DFT results

* SnB4O7 in Pmn21, Al substituting for B (site 1 of 2), 1 in 16: r²SCAN cell parameter a 11.04 Å, b 4.511 Å, lattice constant c 4.261 Å, mean distance between the dopant and its 4 nearest neighbours 1.723 Å, relative change in volume per atom 3.148 %
* Co7Pd2Ni5 in P3m1, Al substituting for Co (site 6 of 7), 14.3% Al: GGA-PBEsol cell parameter a 2.549 Å, lattice constant c 28.13 Å, mean distance between the dopant and its 12 nearest neighbours 2.502 Å, relative change in volume per atom 1.599 %
* ordered Fe<sub>3</sub>Ga<sub>0.2</sub>Al<sub>0.8</sub> in P4/mmm, osmium replacing iron (site 3 of 6), 3.33% Os substitution: r²SCAN cell parameter a 3.627 Å, lattice constant c 18.55 Å, mean distance between the dopant and its 12 nearest neighbours 2.621 Å, relative change in volume per atom 1.014 %
* ordered Sc<sub>0.25</sub>In<sub>0.5</sub>Al<sub>0.25</sub>N in Amm2, magnesium replacing scandium, 1 of 4 replaced: r²SCAN cell parameter a 3.379 Å, b 6.849 Å, lattice constant c 9.546 Å, mean distance between the dopant and its 4 nearest neighbours 2.069 Å, relative change in volume per atom -0.520 %
* Al<sub>2</sub>Ga<sub>5</sub>N<sub>7</sub> in R3m, indium replacing gallium (site 1 of 5), 5% In substitution: HSE cell parameter a 3.166 Å, lattice constant c 54.32 Å, mean distance between the dopant and its 4 nearest neighbours 2.084 Å, relative change in volume per atom 1.219 %
* Ta8Nb in I4/mmm: r²SCAN cell parameter a 9.915 Å, lattice constant c 3.306 Å
* AgZn3GaS5 in P1, Cu substituting for Zn (site 1 of 6), 1 in 12: r²SCAN cell parameter a 6.338 Å, b 6.665 Å, lattice constant c 10.15 Å, mean distance between the dopant and its 4 nearest neighbours 2.296 Å, relative change in volume per atom -0.644 %
* AgIn<sub>2</sub>Sn<sub>2</sub> in I4mm: r²SCAN cell parameter a 3.237 Å, lattice constant c 23.49 Å
* NO<sub>3</sub>Sc<sub>3</sub> in P2<sub>1</sub>/m: r²SCAN cell parameter a 5.951 Å, b 3.143 Å, lattice constant c 8.727 Å
* BaFeSi3, (100) film, about 8 Å thick (on the ordered crystal's own axes): GGA-PBEsol cell parameter a 4.242 Å, b 9.919 Å, mean nearest-neighbour distance 2.492 Å, vertical height h between the lowest and highest atoms 6.910 Å
* BaCu<sub>2</sub>O<sub>2</sub> in I4<sub>1</sub>/amd, hydrogen replacing oxygen, 12.5% H substitution: r²SCAN cell parameter a 5.725 Å, lattice constant c 10.09 Å, mean distance between the dopant and its 2 nearest neighbours 1.665 Å, relative change in volume per atom 0.339 %
* Rb3ZnH5 in I4/mcm, Sb substituting for Zn, 1 in 4: r²SCAN cell parameter a 7.921 Å, lattice constant c 11.90 Å, mean distance between the dopant and its 4 nearest neighbours 2.000 Å, relative change in volume per atom 4.703 %